Calculated properties

Sr2GeO4 (P21/m) was studied in HSE06, where its theoretical maximum gap around the Fermi energy equals 5.356 eV and its theoretical gap between the highest occupied and lowest unoccupied levels equals 5.356 eV.

A neutral Cu-on-Si antisite in Cu6InSi (Pmm2) (32-atom cell) was studied in r²SCAN, where its avg. 1NN radial relaxation around the defect (+ outward, − inward) equals 0.015 Å and its greatest distance moved by any host atom equals 0.046 Å.